dissociative electron attachment to gas-phase SiFI₂ yielding F⁻ and SiI₂ by r²SCAN-D4//ωB97X-D3(BJ) (remark: not checked against measurements) -> thermochemical threshold at 0 K 1.62 eV